DFT results

With r2SCAN+rVV10, we obtain for a W atom (in F5W; bonded to 5 F, and to O of the surface) of the adsorbed product of the step WF6 → WF5* + F* on Ru(0001), with a quarter layer of O in hcp hollows (2×2) (coverage 0.99 per nm²) (remark: the product may have lower forms) a minimum W–F bond length of 1.83 Å, a longest W–F bond length of 1.98 Å, an interatomic distance of the W-O bond (adsorbate to substrate) of 1.77 Å and a vertical position with respect to the top non-H surface atom prior to adsorption of 2.1 Å.